α-aluminium oxide [R-3c], Fe in an interstitial position, charge 0, spin 1, about S6 symmetry, nucleus: Al with 6 O at 1.84 to 1.98 Å, 3.68 Å from the atom with the most spin, mean of 6 alike
functional: HSE
remark: the isotropic part lacks core polarization
principal ²⁷Al hyperfine coupling of smallest magnitude: 1.08 MHz
²⁷Al principal hyperfine constant Aii (middle in magnitude): 1.32 MHz
largest-magnitude principal component of A(²⁷Al): 2.53 MHz